Simulation summary

Task: estimate the transition-state theory on rev-vdW-DF2//r2SCAN+rVV10 result for the reaction HfI4 → HfI3* + I* at a full inhibitor layer of 3-hexyne (bound by hexyne → C6H9* + ½ H2; 3.2 per nm²), less one molecule per cell, on bare Ru(0001) (1.57 nm² cell, gas at 10 Pa) (remark: not checked against measurements; from a constrained structure, not a true saddle; other bonds change too; the inhibitors move aside, over an unknown barrier; the rate leaves out the wait in a deeper state, so may be far too fast; the top may be a constrained point on the way into the layer; with estimated vibrations).
Answer: log10 of the net rate per site in s⁻¹, ignoring competing reactions (150 °C) -2.2, log10 of the net rate per site in s⁻¹, ignoring competing reactions (250 °C) -1.9 and log10 of the net rate per site in s⁻¹, ignoring competing reactions (350 °C) -2.8

Q: What does r2SCAN on HSE06 geometries give for F on O's site next to a vacancy of Si in Si2N2O [Cmc21] (charge -1, spin 1, about C1 symmetry, nucleus: N with 2 Si at 1.69 to 1.71 Å, 3.04 Å from the atom with the most spin) (remark: in a test radical the isotropic part was over 25% off the all-electron value)?
A: The isotropic ¹⁴N hyperfine coupling a is 31.5 MHz and the axial ¹⁴N hyperfine coupling b (A∥ = a + 2b) is 16.9 MHz.

Task: estimate the transition-state theory on CCSD(T)//PBE0-D3(BJ) result for the gas-phase reaction Zn(OMe)2 + H2O → Zn(OH)(OMe) + MeOH (remark: not checked against measurements; the saddle lies below the separated products; the reactants first form a complex; the barrier from the reactants' complex may be much higher).
Answer: log10 of the rate per molecule in s⁻¹ under 100 Pa of the co-reactant (200 °C) 5.4, log10 of the rate per molecule in s⁻¹ under 100 Pa of the co-reactant (300 °C) 4.9 and log10 of the rate per molecule in s⁻¹ under 100 Pa of the co-reactant (400 °C) 4.5

Task: estimate the PBE0-D3(BJ)//ωB97X-D3(BJ) result for the gas-phase electron–MoO2I2 collision process yielding the MoOI2⁺ fragment ion, a neutral O atom and 2 free electrons (remark: not checked against measurements).
Answer: thermochemical threshold energy at 0 K 14.40 eV

Q: What does r2SCAN + T-matrix and Boltzmann transport give for an interstitial Ni atom in BN [F-43m] (neutral, defect concentration 1 × 10²⁰ cm⁻³) (remark: this method missed its lab check; rough, as a distortion around the defect is nearly unstable)?
A: The mean phonon-defect scattering rate from the force-constant change alone (3 THz) is 28 ns⁻¹, the mean phonon-defect scattering rate from the force-constant change alone (4 THz) is 400 ns⁻¹, the mean phonon-defect scattering rate from the force-constant change alone (6 THz) is 160 ns⁻¹, the mean phonon-defect scattering rate from the force-constant change alone (8 THz) is 260 ns⁻¹, the mean phonon-defect scattering rate from the force-constant change alone (12 THz) is 190 ns⁻¹ and the mean phonon-defect scattering rate from the force-constant change alone (16 THz) is 160 ns⁻¹.

Task: estimate the LAK on r2SCAN geometries result for an O atom (bonded to 2 Ga and 2 Zn; 3.96 Å from the defect) at interstitial H (charge -1; as a hydroxyl; nearest metals Ga at 2.5 Å, Ga at 2.5 Å, Zn at 2.5 Å, Zn at 2.6 Å and Zn at 2.8 Å) in amorphous gallium zinc oxide with an atomic Ga:Zn ratio of 1:1 (remark: such values missed their lab check; a learned potential made the glass; metals trap two of the electrons, and in HSE06 such forms are almost never as stable as charge +1).
Answer: quadrupole coupling C_Q of ¹⁷O 2.11 MHz

Task: estimate the r²SCAN result for a Zn atom (bonded to 4 O at 1.93 to 2.02 Å) in amorphous oxide with a metal composition of In:Ga:Zn = 3:1:2 (quenched, defect-free, sample ID 4) (remark: such values missed their lab check; a learned potential made the glass).
Answer: quadrupole coupling C_Q of ⁶⁷Zn 16.9 MHz and field-gradient asymmetry η 0.33

Task: estimate the r²SCAN result for a Ga atom (bonded to 4 O; 3.91 Å from the defect) at interstitial H (charge -1; as H on metal; nearest metals Ga at 1.5 Å, Ga at 1.9 Å, Ga at 2.9 Å, Ga at 3.2 Å and Ga at 3.3 Å) in a-Ga2O3 (remark: not checked against measurements; a learned potential made the glass; usually not the lowest form at this charge; without the cell's charged background, about 0.2 eV higher per unit of positive charge; with the core hole its sign may differ).
Answer: initial-state Ga 1s binding-energy shift (relative to its element's mean in the defect-free film) 0.09 eV and initial-state Ga 1s binding-energy shift (relative to the same atom without the defect) -0.07 eV